Crystal; Symmetry; Method; Result
hexagonal MnCuGe (manganese copper germanide); P-62m; r2SCAN; average volume per atom 14.5 Å^3/atom
Ni15AlO16; P4/mmm; r²SCAN+U; magnetization M 0.03 μB per atom